Simulation summary

formula, symmetry, system, method, result, expt.
orthorhombic indium antimonate, Cmmm, -, DFT (r2SCAN), density 6.76 g/cm³; formation energy ΔEcp relative to the most competing phases 24 meV/atom; E_coh 4.42 eV atom⁻¹, InSbO4 (monoclinic): density 6.89 g/cm³
tetragonal MgPt, P4/mmm, -, "phonons alone in PBEsol, at 300 K, with spin-orbit coupling", "phonon-limited electrical resistivity at 300 K including spin-orbit coupling 3.04 μΩ-cm; electron MFP at 300 K, SOC included 42.9 nm", -
hexagonal CaPtP, P63/mmc, -, anisotropic Eliashberg theory in PBEsol, superconducting critical temperature Tc (anisotropic Migdal–Eliashberg) 2.9 K, -
tetragonal CaZr4P5, I4/m, -, "a learned potential, quasi-harmonic to first order, on a structure that the potential relaxed and DFT didn't", "average linear thermal expansion coefficient at 300 K (machine-learning potential) 8.4 ppm/K; mean αL (ML potential, 300–1000 K) 9.1 ppm/K; Grüneisen parameter γ at 300 K (MLIP) 1.63; MLIP-predicted isochoric thermal pressure coefficient at 300 K 3.17 MPa/K; MLIP-predicted coefficient of thermal expansion αa at 300 K 8.1 ppm/K; coefficient of thermal expansion in the b direction at 300 K calculated with a machine learning interatomic potential 8.1 ppm/K", -
tetragonal NaTa3O7, I-4m2, -, "r²SCAN+rVV10, from the optical spectrum", plasma frequency of the Drude term 3.91 eV, -
orthorhombic LuY2BeB5, Amm2, compare: mixture, DFT-LDA, LDA equilibrium volume 11.82 Å3/atom; formation energy in the local density approximation -0.523 eV atom⁻¹, -
MoGeSi, I4mm, -, "phonons alone in r²SCAN, at 300 K", electron mean free path λ at 300 K (r2SCAN) 35.5 nm, -
orthorhombic Ta2Nb3, Fmmm, -, "r²SCAN, from the optical spectrum", plasma frequency of the Drude term 8.08 eV, -